Formula, Symmetry, System, Theory, Remark, Result
polar Pca2₁ phase of ZrO2 with 3.12 cat.% Ca and compensating vacancies on 1.56% of O sites, -, "uniform cation-plane-crossing switching path through Pbcm (oxygen crosses), (001) film, ε_biax = +2%, one quasirandom Zr31CaO63 cell", DFT (LDA), not checked against measurements, "polarisation switching barrier 128.8 meV per formula unit; reaction energy of polarization switching, E_final − E_initial, without dopant rearrangement -0.1 meV per formula unit; ferroelectric polarization Ps along c, half of the total reversal 2P_s 66.2 μC/cm2"
the reaction C2H5* → CH3CH* + H* on Si-terminated TaSi2(10-12), -, -, harmonic transition-state theory on RPBE//rev-vdW-DF2, -, "log₁₀ of the forward rate constant kf (s⁻¹) at 200 °C 5.5; log₁₀ of the forward rate constant kf (s⁻¹) at 300 °C 6.9; log₁₀ of the forward rate constant kf (s⁻¹) at 400 °C 7.8; log10 of the site-normalized backward rate constant in s⁻¹ at unit coverages, 300 °C 8.7"
B-substituted wurtzite Al0.67Sc0.33N (8.33% cation-site substitution), -, "(0001) film, -3% biaxial strain, Al28Sc16B4N48 SQS cell, homogeneous polarization switching via the h-BN-like structure", DFT (LDA), the same calculation in r2SCAN+rVV10 missed its lab check; real films switch at far lower fields, "intrinsic switching field from the maximum slope of the energy path, forward 28.3 MV/cm; intrinsic Ec from the steepest slope of the path (backward) 27.0 MV/cm"
beta-Si3N4, -, "O–P defect pair (O_N–P_Si), charge +1, spin 1/2, on the N site with 3 Si at a mean 1.73 Å, about Cs symmetry, nucleus: Si with 4 N at 1.72 to 1.78 Å, 3.07 Å from the atom with the most spin, mean of 2 alike", r2SCAN on HSE06 geometries, this charge is never the stable one; the isotropic part lacks core polarization, isotropic ²⁹Si hyperfine parameter A_iso -6.52 MHz; A_dip(²⁹Si) (A∥ = A_iso + 2A_dip) -1.15 MHz
orthorhombic (Pca2_1) Hf0.5Zr0.5O2(111) ferroelectric capacitor with Ru(0001) electrodes at zero bias, -, "6 cation planes thick, ordered alloy, hcp Ru strained to fit the film, abrupt single-domain model, polarization counted from cubic fluorite, polarized from bottom to top, with one added H atom just under cation plane 2 from the bottom (by its place in the cubic fluorite), one per 45 Å², neutral cell, planes counted from the interface that the polarization points away from", r2SCAN+rVV10, not checked against measurements, cation–anion polar displacement along the film normal in cation plane 1 0.05 Å; cation–anion polar displacement along the film normal in cation plane 2 0.19 Å; cation–anion polar displacement along the film normal in cation plane 3 0.20 Å; cation–anion polar displacement along the film normal in cation plane 4 0.20 Å; cation–anion polar displacement along the film normal in cation plane 5 0.20 Å; cation–anion polar displacement along the film normal in cation plane 6 0.25 Å
adsorbed Al atom on W(110), -, -, RPBE//rev-vdW-DF2, the same calculation in rev-vdW-DF2 missed its lab check, E_form relative to bulk Al -0.45 eV
GaN(0001) with a mixed termination of 75% Ga–OH and 25% Ga–H2O, -, "etch step *Ga + *OH + HF(g) + H2O(g) → *Ga-F + H2O(g) + H2O(g) (HF turning OH into H2O, with H2O as the proton's relay), periodic surface cell, 1.05 nm² in area", RPBE//r2SCAN+rVV10, "not checked against measurements; a barrierless path may exist; a lower path may exist; the polar slab has an unscreened field; the surface is metastable, as it has a lower form", "relative energy of the transition state, with the separated reactants as zero -0.08 eV; Ea,reverse relative to an intermediate 0.51 eV"
gaseous RuBr(CO)4⁺, -, "singlet, cation of: bromotetracarbonylruthenium", ωB97X-D3(BJ), -, Ru–Br interatomic distance 2.395 Å; minimum center–ligand bond length r(Ru–C) 1.867 Å; longest centre–ligand distance r_max(Ru–C) 2.009 Å; min ∠Br-Ru-C 85 °; maximum bond angle θ(Br-Ru-C) 162 °; smallest C–Ru–C bond angle 89 °
a-In–Ga–Zn–O with cation ratio In:Ga:Zn = 5:1:3, -, "O atom (bonded to 3 In and 1 Zn; 3.74 Å from the defect) at an O vacancy (charge 0; the missing O was bonded to 4 In; nearest metals In at 1.8 Å, In at 2.2 Å, In at 2.3 Å, In at 2.5 Å and In at 3.7 Å)", DFT-r2SCAN, not checked against measurements; a learned potential made the glass; with the core hole its sign may differ, "initial-state oxygen 1s core-electron binding energy minus its mean value in the film without defects -0.14 eV; O 1s BE shift (initial state only, same atom, defective minus pristine) -0.07 eV"
4H-SiC, P63mc, "interstitial N, 4H polytype, charge -1, C1 symmetry, atom: the defect's N, with 1 C and 3 Si as neighbours", DFT-r2SCAN, -, Einstein wavenumber ν̃_E in the stiffest direction with the remaining atoms held fixed 1113 1/cm; second-highest vibrational wavenumber from the single-atom partial Hessian (all other atoms frozen) 699 1/cm; lowest principal Einstein frequency of the atom with the rest of the lattice held fixed 282 1/cm
SiCl3I* ⟶ SiCl2I* + Cl* at the Si-terminated (011) facet of IrSi (lattice constants b < a < c), -, -, harmonic transition-state theory on r2SCAN+rVV10//rev-vdW-DF2, the same calculation in rev-vdW-DF2 missed its lab check on barriers; further bonds break past the saddle, "log₁₀ of the forward rate constant kf (s⁻¹) at 200 °C 5.3; log₁₀ of the forward rate constant kf (s⁻¹) at 300 °C 6.6; log₁₀ of the forward rate constant kf (s⁻¹) at 400 °C 7.5; log10 of the site-normalized backward rate constant in s⁻¹ at unit coverages, 300 °C -10.9; log10 of the reactive uptake coefficient per gas-surface collision at T = 300 °C -4.4"
gas-phase dissociative ionization e⁻ + Sn(NHMe)(NEtMe) → Sn(NHMe) + NEtMe⁺ (rearranged) + 2 e⁻, -, -, PBE0-D3(BJ)//ωB97X-D3(BJ), not checked against measurements, thermochemical threshold at 0 K 7.78 eV